{"formula": "orthorhombic U2Ba2O7", "sg": "Imma, No. 74", "xc": "r2SCAN+U shifted to the HSE06 gap", "long-wavelength refractive index": 1.98, "electronic contribution to the dielectric constant": 3.93, "index of refraction n for 589 nm light": 2.02, "long-wavelength birefringence": 0.031, "double refraction for 589 nm light": 0.033, "Abbe number": 34}
{"formula": "monoclinic Ca3Ba2Sb4", "sg": "P21/c, No. 14", "xc": "r2SCAN+rVV10 shifted to the HSE06 gap", "long-wavelength refractive index": 3.31, "electronic contribution to the dielectric constant": 11.0, "index of refraction n for 589 nm light": 4.19, "long-wavelength birefringence": 0.389, "double refraction for 589 nm light": 1.094, "direct absorption onset at α = 1 μm⁻¹ [eV]": 1.13}